Simulation summary

DFT (r2SCAN) gives a Zn atom (bonded to 4 O; 3.44 Å from the defect) at an O vacancy holding two H (charge +2; as one H on metal and a hydroxyl; the missing O was bonded to 1 Ga and 3 Zn; nearest metals Ga at 1.7 Å, Zn at 2.1 Å, Zn at 2.1 Å, Zn at 2.3 Å and Zn at 3.4 Å) in amorphous Ga-Zn oxide (Ga:Zn = 1:5) (remark: not checked against measurements; a learned potential made the glass; without the cell's charged background, about 0.2 eV higher per unit of positive charge; with the core hole its sign may differ) an initial-state contribution to the Zn 1s binding energy shift from the average over Zn atoms in the defect-free film of -0.12 eV and a change in the atom's initial-state Zn 1s binding energy on introducing the defect of 0.28 eV.

DFT (r2SCAN) predicts that an interstitial Ta atom in β-trisilicon tetranitride (spin state with total moment 3 μB for defect charge +2 and 2 μB for defect charge +1) (remark: such energies were too low in their lab check) has a vertical emission energy for radiative electron capture at charge state +2 of 1.92 eV, an E_abs for electron photoemission to the conduction band from q = +1 (vertical) of 3.17 eV, an Eem^vert (h⁺ capture, initial q = +1) of 1.82 eV and a vertical photoionization energy for hole emission from charge state +2 of 3.07 eV.

r²SCAN+rVV10 predicts that polar orthorhombic (Pca21) HfO2 with Tb on 6.25% of the cation sites and compensating vacancies on 1.56% of the O sites (σ = 0, Hf30Tb2O63 SQS (one configuration), monodomain, direction 1 = longest axis, direction 3 = +P defined from the fluorite structure) (remark: not checked against measurements) has a piezoelectric coefficient d33 of -2.3 pm/V, a piezoelectric coefficient d31 of -2.1 pm/V, a piezoelectric coefficient d32 of -2.1 pm/V, a piezoelectric coefficient d15 of -2.3 pm/V, a piezoelectric coefficient d24 of 6.6 pm/V and a d33,f of a substrate-clamped film along the c axis of -3.63 pm/V.

r²SCAN+rVV10 predicts that a wurtzite-structured ZnO(0001) thin film with nitrogen-terminated MoN(0001) top and bottom electrodes shorted together (8 cation layers thick, NiAs-type MoN strained to match the film, abrupt interfaces, single domain) (remark: not checked against measurements; an electrode reconstructed) has an out-of-plane strain εzz in the middle of the film (vs. bulk at the same in-plane lattice constants) of -0.4 %.

binary-encounter-Bethe (BEB) theory on G0W0 levels//ωB97X-D3(BJ) predicts that gaseous MoCp2Br2 (name: dibromobis(cyclopentadienyl)molybdenum) (remark: not checked against measurements) has an electron-impact total ionization cross section (TICS) at 8 eV of 0.308 Å², an electron-impact total ionization cross section (TICS) at 10 eV of 2.12 Å², an electron-impact total ionization cross section (TICS) at 12 eV of 5.57 Å², an electron-impact total ionization cross section (TICS) at 15 eV of 10.9 Å², an electron-impact total ionization cross section (TICS) at 20 eV of 19.5 Å² and an electron-impact total ionization cross section (TICS) at 30 eV of 31.0 Å².

HSE06 on r²SCAN+rVV10 geometries gives polar orthorhombic (Pca21) HfO2 with Ca on 6.25% of the cation sites and compensating vacancies on 3.12% of the O sites (film orientation (001), biaxial strain +2%, one Hf30Ca2O62 SQS, switching path: uniform, via Pbcm, oxygen through the cation planes) (remark: not checked against measurements) a ferroelectric switching barrier of 185.7 meV per formula unit.

optB88-vdW//rev-vdW-DF2 gives the reaction AlCl2I* → AlCl2* + I* on Al-terminated Ni2Al3(10-11) (remark: the same calculation in rev-vdW-DF2 missed its lab check) an Ea from the adsorbed reactant of 0.28 eV and a TS energy vs. gas-phase reactant of -2.51 eV.

r²SCAN+rVV10 predicts that the reaction Na-O + NH3 → Na-NH2 + H-O of one molecule with one Na-O bond in amorphous Na2Si2O5 (at one 2.24 Å bond picked as typical, with the attacked Na bonded to 5 O, and the leaving O to 1 Si and 3 Na at angles of 86°, 116° and 120° to the bond) (remark: a learned potential made the glass; other bonds change too; the attacked bond doesn't fully break; includes a lasting rearrangement of the glass; a higher saddle may lie on the way) has a zero-point energy correction to the transition-state energy relative to the free gas and the empty glass of 0.04 eV.

DFT (r2SCAN) predicts that an O atom (bonded to 2 In and 1 Ga; 3.18 Å from the defect) at an O vacancy (charge 0; the missing O was bonded to 1 In, 1 Ga and 1 Zn; nearest metals Zn at 2.1 Å, In at 2.3 Å, Ga at 2.5 Å, Ga at 2.6 Å and Zn at 3.2 Å) in amorphous In-Ga-Zn-O (In:Ga:Zn = 3:2:1) (remark: such values missed their lab check; a learned potential made the glass) has an oxygen-17 quadrupolar coupling C_Q of -4.14 MHz and a quadrupole asymmetry parameter η of 0.77.

G0W0@ωB97X-D3(BJ)//ωB97X-D3(BJ) gives gaseous ReBr3 (name: rhenium tribromide) (remark: not checked against measurements) an ionisation energy of occupied level 13, counted from the highest, degenerate levels grouped of 12.4 eV, an ionisation energy of occupied level 14, counted from the highest, degenerate levels grouped of 12.7 eV, an ionisation energy of occupied level 15, counted from the highest, degenerate levels grouped of 12.9 eV, an ionisation energy of occupied level 16, counted from the highest, degenerate levels grouped of 13.3 eV, an ionisation energy of occupied level 17, counted from the highest, degenerate levels grouped of 13.6 eV and an ionisation energy of occupied level 18, counted from the highest, degenerate levels grouped of 14.1 eV.

DFT (r2SCAN) predicts that the complex formed by In at the Ga position and Li at the Ga position in wurtzite gallium(III) nitride (charge -2, Cs symmetry, local vibrational mode: the 9th highest of 9, in a phonon gap) has a proportion of the vibrational mode's kinetic energy localised on the lithium of the defect of 0.29, a mode kinetic energy fraction on N at 2.02 Å from the defect's Li of 0.26, a fraction of the mode's kinetic energy on a nearby Ga atom (larger contribution of 2 such atoms) of 0.07, a mode kinetic energy fraction on the smaller contributor of 2 nearby Ga atoms of 0.07, a mode kinetic energy fraction on N at 2.03 Å from the defect's Li of 0.04 and a mode kinetic energy fraction on N at 1.99 Å from the defect's Li of 0.04.

HSE06 ΔSCF on r²SCAN+rVV10 geometries predicts that a C atom (in C2H5; bonded to 2 H and C, and to Ge of the surface) of reacted ZnEt2 (split into C2H6OZn (with OH from the slab, on O) and C2H5 (on Ge)) on Ge(100)(2×1) with 0.5 ML OH and 0.5 ML H paired on each dimer, with OH confined to one side of the row (θ = 0.78 nm⁻²) (remark: not checked against measurements; other products may be lower) has a core-level C 1s binding-energy shift relative to C bonded to 2 H, C and Zn in gaseous ZnEt2 of -0.72 eV.

DFT (r2SCAN) gives interstitial W in monoclinic HfO2 (P21/c) (in its lowest form at each charge) (remark: the spin is unsure; not checked against measurements) an algebraically smallest eigenvalue of Pij, the elastic dipole tensor, in the 0 charge state (positive if the crystal expands) of 6.5 eV, a median of the three elastic dipole tensor eigenvalues for the defect with charge 0 (positive when the crystal tends to expand) of 15.6 eV and a largest eigenvalue of the defect force-dipole tensor at charge 0 (positive when the defect expands the lattice) of 24.7 eV.

RPBE//rev-vdW-DF2 predicts that the reaction Si2Cl6* → 2 SiCl3* on Si-terminated NbSi2(10-12) precovered with 6.5 CH3 per nm² (1.53 nm² cell) (remark: the surface itself rearranges; the layer rearranges into a higher form than its reference, and a lower one may exist; may include a further rebuilding of the surface; any barrier to entering the layer is left out; further bonds break past the saddle) has a TS energy vs. gas-phase reactant of 3.79 eV.

r²SCAN+rVV10 predicts that a surface S atom (bonded to Zn, and to Ti of the adsorbate; accepting 2 H bonds from S; 0.1 Å below the adsorbate-free surface's top heavy atom) beside the adsorbed product of the step S-H* + TiCl4 → S-TiCl3* + HCl on zinc-blende ZnS(110) with one H2S per top-layer Zn, one third dissociated to SH + H (θ = 0.82 nm⁻²) (remark: the surface is metastable, as it has a lower form; the product may have lower forms) has a S-Zn bond distance of 2.33 Å, a S–Ti bond length to the adsorbate of 2.20 Å and a shortest d(H···A) of the accepted S–H···A hydrogen bonds of 2.50 Å.

ωB97X-D3(BJ) predicts that the homogeneous gas reaction in which HfF4 and SnCl4 swap ligands to yield HfClF3 and SnCl3F has a change in entropy from reactants to products at 298 K and 1 bar of 24.7 J/(mol K) and a ΣZPE(products) − ΣZPE(reactants) of 0.1 kJ/mol.

DD-r²SCAN predicts that a Ca vacancy in cubic CaF2 (calcium difluoride) (Fm-3m) (spin state with total moment 1 μB for defect charge -1 and 0 μB for defect charge -2) (remark: one vibration describes it poorly; such values missed their lab check) has a Huang–Rhys factor on the q = -1 potential energy surface, starting from the q = -2 structure of 82, an effective vibrational quantum ħΩ at charge -1 along the generalized coordinate Q between charge states -1 and -2 of 28 meV, a Huang–Rhys factor on the q = -2 potential energy surface, starting from the q = -1 structure of 130, an effective vibrational quantum ħΩ at charge -2 along the generalized coordinate Q between charge states -1 and -2 of 30 meV, an emission linewidth at 0 K for electron capture by the -1 charge state of 0.87 eV and an emission FWHM at 0 K for hole capture in charge state -2 of 0.58 eV.

optB88-vdW//rev-vdW-DF2 predicts that the reaction SiH3CH3* → CH3* + SiH3* on Si-terminated CoSi2(111) precovered with 1.3 iPr-amd per nm² (1.49 nm² cell, iPr-amd: N,N'-diisopropylacetamidinate) (remark: the same calculation in rev-vdW-DF2 missed its lab check on clean surfaces' barriers; the clean surface's cell may differ in width; it binds differently on the clean surface) has a ΔEa,app (covered − clean), with gas-phase reference states of 0.10 eV.

DFT (r2SCAN) gives Au substituting for W in amorphous Ta40W35Si25 (sample mean, one value per site) (remark: not checked against measurements; a learned potential made the glass; only 2 sites gave a value) a substitutional formation energy referenced to bulk Au and bulk W of 0.36 eV.

DD-PBE0 on r²SCAN geometries gives an extra Al atom in amorphous La2Hf2O7 (mean over cells' lowest sites) (remark: not checked against measurements; a learned potential made the glass; charge or spin leaves the guest in some cells; a charge between them is left out, as it didn't stay on the guest) a (3+/+) charge transition level above the VBM of 4.59 eV.

rev-vdW-DF2//r²SCAN+rVV10 predicts that the etch step CH3Cl(g) → CH3 (on 1 O) + Cl (on 3 Y) (CH3Cl breaking its C-Cl bond) on bare bixbyite Y2O3(111) (1.94 nm² cell) (remark: not checked against measurements; a lower path may exist) has an Ea (from the adsorbed state) of 1.31 eV, an ETS (relative to separated reactants) of 0.48 eV and a reverse activation energy of 3.43 eV.

DFT (r2SCAN) predicts that an O atom (bonded to 3 In; 3.49 Å from the defect) at interstitial H (charge -1; as H on metal; nearest metals In at 1.9 Å, In at 1.9 Å, In at 2.3 Å, In at 3.0 Å and Zn at 3.6 Å) in a-In-Zn-O (cation ratio In:Zn = 5:1) (remark: such values missed their lab check; a learned potential made the glass; usually not the lowest form at this charge) has an oxygen-17 quadrupolar coupling C_Q of 5.23 MHz and a quadrupole asymmetry parameter η of 0.33.

RPBE//rev-vdW-DF2 gives the elementary step CH3CH(CH3)OH* → CH3CH(CH2)OH* + H* on the Ir(111) surface precovered by 2.5 Me-amd nm⁻² (1.61 nm² cell, Me-amd: N,N'-dimethylacetamidinate) (remark: the reactant is unbound in this method, so this means little) an Ea from the adsorbed reactant of 1.33 eV.

RPBE//rev-vdW-DF2 gives HCOOH* → CHOH* + O* on Mo(321) precovered with 7.2 Cl/nm² (cell cross-section 1.11 nm^2) (remark: the layer rearranges into a higher form than its reference, and a lower one may exist; the reactant is unbound in this method, so this means little) an Ea from the adsorbed reactant of 0.41 eV.

HISS + one-dimensional multiphonon theory with HSE06 coupling predicts that Li at the Al position in 2H-aluminium nitride (spin state with total moment 1 μB for defect charge -1 and 0 μB for defect charge -2) (remark: from an extrapolated curve; other routes probably dominate; such values missed their lab check badly, and real capture can be far faster) has a direct multiphonon hole capture cross-section at room temperature, charge state -2 of 9.2e-16 cm².

CCSD(T)//ωB97X-D3(BJ) gives the gas-phase dissociative ionization e⁻ + Mg(OH)(acac) → Mg(acac)⁺ + OH + 2 e⁻ (acac: acetylacetonato) (remark: not checked against measurements) a thermochemical reaction threshold ΔE(0 K) of 10.89 eV.

r²SCAN with a full core hole gives an O atom (neighbours Ga at 1.81 Å (which has 4 O), Ga at 1.87 Å (4 O), Ga at 1.92 Å (5 O)) in amorphous Ga-Zn oxide (Ga:Zn = 2:1) (defect-free, quenched sample 7, 1 eV broadening, energy scale calibrated to ZnO's measured peak) (remark: such values missed their lab check; a learned potential made the glass) an O K-edge onset energy (σ = 0.25 Mb) of 532.77 eV, an O K-edge XAS centroid (528–548 eV) of 539.25 eV, a 1st peak energy in O K-XANES (of 4 peaks) of 534.9 eV, a position of the 2nd of 4 oxygen K-edge absorption peaks of 537.8 eV, an E_peak (O K-edge absorption, peak 3 of 4) of 540.8 eV and a photon energy of the 4th of 4 absorption maxima at the oxygen K edge of 542.9 eV.

r²SCAN molecular dynamics gives the recoil ejection of Ru from the surface of Ru(0001), with a quarter layer of O in hcp hollows (2×2) (outward normal kick of 9.66 eV, Ru site with 10 Ru-Ru and 1 Ru-O bonds to the surface, 1.14 Å down from the uppermost atom, 1.01 nm² surface cell at 0 K, one trajectory) a net potential-energy increase ΔEp after 13.82 fs of 1.37 eV, a net potential-energy increase ΔEp after 25.67 fs of 2.21 eV, a net potential-energy increase ΔEp after 41.13 fs of 3.71 eV, a net potential-energy increase ΔEp after 58.47 fs of 5.19 eV, a net potential-energy increase ΔEp after 76.47 fs of 6.41 eV and a net potential-energy increase ΔEp after 97.47 fs of 7.26 eV.

r²SCAN with HSE06 band edges gives Ru at the Zr position in orthorhombic lead zirconium oxide (under the most favourable growth conditions for the dopant, Δμ_Ru = 0 eV and Δμ_Zr = -7.58 eV relative to the elemental phases) (remark: not checked against measurements) a defect formation energy at the valence band maximum (q = +4) of -2.55 eV, a defect formation energy at the valence band maximum (q = +3) of -2.17 eV, a defect formation energy at the valence band maximum (q = +2) of -1.73 eV, a defect formation energy at the valence band maximum (q = +1) of -1.20 eV, a defect formation energy at the valence band maximum (q = 0) of 0.53 eV and a defect formation energy at the valence band maximum (q = -1) of 2.82 eV.

DFT (r2SCAN) gives polar orthorhombic (Pca2_1) ZrO2, Mg on 3.12% of cation sites, compensating O vacancies on 1.56% of O sites, uncompensated O vacancies on 1.56% of O sites (unstressed, one Zr31MgO62 SQS, uniform polarization inversion, SA-type oxygen displacement across the cation planes, Pbcm structure on the path) (remark: not checked against measurements) a ferroelectric switching barrier of 134.1 meV per formula unit, a total energy change on polarization reversal with the dopant configuration frozen of 9.1 meV per formula unit and a spontaneous polarisation along c, taken as half the switched charge of 66.9 μC cm⁻².

DFT (r2SCAN) gives cubic InAs (indium(III) arsenide) (F-43m) (shear plane (111), shear direction [11-2], constant isotropic confining pressure 4 GPa, all other stresses relaxed, stress and strain zeroed after pressurization) a shortest In–As bond length at peak stress among bonds present in the unstrained crystal of 2.59 Å and a length of the longest original In–As bond at the stress maximum of 2.64 Å.

harmonic transition-state theory on rev-vdW-DF2 predicts that the reaction Ru(cyclo[C(CHCH3)CHCHCHCH])* → Ru* + cyclo[C(CHCH3)CHCHCHCH]* on Ru/Si-terminated CsCl-type RuSi(110) precovered with 12.3 Si per nm² (cell cross-section 0.97 nm^2) (remark: this method missed its lab check on clean surfaces' barriers; the surface itself rearranges) has a log10 of the forward rate constant in s⁻¹ at 200 °C of 0.2, a log10 of the forward rate constant in s⁻¹ at 300 °C of 2.6, a log10 of the forward rate constant in s⁻¹ at 400 °C of 4.3 and a common logarithm of the rate constant of the back reaction in s⁻¹ per site, at 300 °C and unit coverages of 1.6.